Computed values

monoclinic MnSn2F11 (C2) / HSE / calculated VBM–CBM gap 2.91 eV
monoclinic Li2Y2US6 (C2/m) / r²SCAN / electron band mass 13.00 m₀
rhombohedral Cs4HgSb2 (R-3m) / r2SCAN+rVV10 / calculated SOC-corrected minimum direct gap 1.15 eV
triclinic C24H38N8O8 (P-1) / r2SCAN+rVV10 / volume per atom 8.8 Å^3/atom
monoclinic La8CoNi2Rh (P2/m) / r²SCAN / La 5d partial density of states at the Fermi level per eV per La atom 0.83 / La 4f partial density of states at the Fermi level per eV per La atom 0.078 / Co 3d partial density of states at the Fermi level per eV per Co atom 0.29 / Ni 3d partial density of states at the Fermi level per eV per Ni atom 0.19 / Rh 4d partial density of states at the Fermi level per eV per Rh atom 0.14
rhombohedral Ag3AmS3 (R-3) / r²SCAN / barycentre of the filled part of the S 3p band referenced to the Fermi energy -3.28 eV
Mg3Rh2Si3 (Pnma) / r²SCAN / number of electrons in occupied 4d states per Rh atom 8.6 / barycentre of the filled part of the Rh 4d band referenced to the Fermi energy -3.69 eV / number of electrons in occupied 3p states per Si atom 3.2 / barycentre of the filled part of the Si 3p band referenced to the Fermi energy -3.75 eV
La2Cu4ZnGe3 (P-4m2) / r²SCAN (remark: metallic, and in good metals electrons carry most of the heat) / Pugh ratio (K/G) 1.87 / v_l 4.78 km s⁻¹ / transverse wave speed c_T 2.67 km s⁻¹ / Debye velocity 2.97 km s⁻¹ / Debye temperature (Θ_D) 338 K / theoretical minimum κ_L 0.82 W/(m·K)